Computed values

1. KOsAs (space group P4/nmm): r2SCAN theoretical density 5.64 g cm⁻³, energy of cohesion 4.15 eV/atom